| formula | case | method | remark | in-plane 2D electric polarization [pC/m] | Z$_{eff}$ per metal atom over its polar displacement [e] |
|---|---|---|---|---|---|
| monolayer NbOClI (NbOI$_{2}$ type, ordered Cl/I bridges, metals paired across the chlorine bridges) | relaxed from a polar start | HSE06 on r²SCAN+rVV10 geometries | not checked against measurements | 117 | 9.5 |
| SnS-type monolayer SnSiSe$_{2}$ with Si and Se in the upper half and Sn and Se in the lower half | relaxed from a polar start | r²SCAN+rVV10 | not checked against measurements; the polarization's branch is taken from another method; another form is lower than the polar one | 495 | 4.4 |